Q: What does r2SCAN give for SrCu2GeS4 (P3221, trigonal)?
A: The E_form is -0.94 eV atom⁻¹.

Task: estimate the r2SCAN+rVV10 result for the (01-12) surface of Pb2TeS (R-3m).
Answer: surface formation energy 0.46 J m⁻²

Task: estimate the r2SCAN result for SrZr8Nb7C16 (P-1).
Answer: E_form -0.69 eV atom⁻¹

Task: estimate the HSE06 result for KDyO2 (R-3m) (remark: 4f levels left out).
Answer: calculated band gap Eg 5.52 eV

Q: What does r2SCAN+rVV10 give for CuZnGaSe3 (I-42d, tetragonal)?
A: The area-weighted mean surface energy from the Wulff construction is 0.60 J m⁻², the percentage of total facet area from the dominant form in the equilibrium morphology is 38 %, the flatness of the Wulff construction is 1, the elongation of the Wulff shape is 1.1, the degree of sphericity of the equilibrium crystal habit is 0.92 and the 5 nm particle formation energy is -0.538 eV atom⁻¹.

Task: estimate the r2SCAN result for Y8WNi8Bi7 (F-43m, cubic).
Answer: average volume per atom 22.4 Å^3/atom

Q: What does the study of doping limits (r2SCAN+rVV10, against HSE06's band edges) give for Nb2O2(Se2O5)(SeO3)2 (Pc, monoclinic)?
A: The n-type Fermi-level pinning position below the conduction band edge is 0.99 eV and the lowest Fermi level attainable by p-type doping, referenced to the VBM is 1.39 eV.

Task: estimate the r2SCAN result for Sc2Co12P7 (P-6, hexagonal).
Answer: lowest E_f (antisite pair) 2.49 eV